W2S3Se [Imm2], O_i^{0} defect, 24-atom cell, chemical potentials of the pure elements
functional: HSE06+D3(BJ)
remark: doubtful: it includes the strain energy of another functional's geometry
E_form: -0.09 eV

La2PtPd5 intermetallic [Pbam], Zn_Pt defect, on 1 of 4 sublattice sites
functional: PBEsol
electronic density of states near the Fermi level (within about 0.4 eV): 0.241 states/eV per atom

cobalt nickel platinum selenide Co3NiPt4Se16 [P1]
functional: rVV10
formation enthalpy: -0.31 eV/atom

AuGeP2 [I-42d], Ge_P^{0} defect, 32-atom cell, chemical potentials of the pure elements
functional: rev-vdW-DF2
remark: doubtful: it includes the strain energy of another functional's geometry
E_form: 0.14 eV

Sr2Au4AlSn3 [P-4m2]
functional: r2SCAN
electronic density of states near the Fermi level (within about 0.4 eV): 0.362 states/eV per atom

WMo2Se2Te4 [P-6m2], Bi_Te defect (site 2 of 2), on 1 of 16 sublattice sites
functional: PBEsol
remark: doubtful: it includes the strain energy of another functional's geometry
ΔE_sub: 1.43 eV

Sb4AsTe7 [P-3m1]
functional: sX-LDA
electronic density of states near the Fermi level (within about 0.4 eV): 0.349 states/eV per atom

CsRu2AsP [Cmcm]
functional: PBEsol
polycrystalline P-wave velocity: 3.590 km/s
isotropic aggregate V_S: 2.081 km/s
Debye temperature from elastic wave velocities: 242.1 K